First-principles data

[WC] Ba2TaSnO6 (P4/mmm), +1.5% uniaxial strain along [110]: mean atomic volume = 14.5 Å3/atom
[r²SCAN] CaZn₂TeO₆ (R3): mean atomic volume = 11.8 Å3/atom